Calculated properties

sodium aluminum selenide NaAlSe2 [I-42d, #122], (110) slab, 9.4 Å film by MVS → electron affinity 2.2 eV
nickel vanadium selenide NiV2Se6 [C2/m, #12], hafnium incorporated on the vanadium sublattice, 1 in 6 by DFT (LDA) → DOS within ~0.4 eV of EF 0.394 states/eV per atom
MnPd2Pt2Zn3 intermetallic [Pmmm, #47] by HISS → magnetic moment 0.6 μB/atom
cesium sodium thallium fluoride Cs2NaTlF6 [Fm-3m, #225], silicon incorporated on the thallium sublattice, 1 in 4 by r2SCANh (remark: doubtful: the k-mesh, or the interpolation on it, may be too coarse) → calculated largest eigenvalue gap in the neighborhood of the Fermi level 4.434 eV, net magnetic moment of the simulation cell (spin only) 1 Bohr magnetons, maximum atom-resolved spin moment 0.085 Bohr magnetons
InGa6As6Sb [Cm], Cd substituting for Ga (site 5 of 6), 1 in 18 by DFT-PBEsol → ΔE_sub 0.8 eV
ordered Rb2S0.5Se0.5 (101) [P4/mmm, #123], 18.0 Å film by DFT (LDA) → ionization potential (IP) 3.3 eV
sodium indium gallium fluoride NaIn2GaF6 [Fm-3m, #225], neutral lithium at an interstitial site, 40-atom cell, from the pure elements by DFT (r2SCAN) → energy of formation 0.4 eV
orthorhombic MgGeN2 [Pna2_1, #33], tin incorporated on the germanium sublattice, 1 in 8 by DFT (r2SCAN) → ΔE_sub 1.2 eV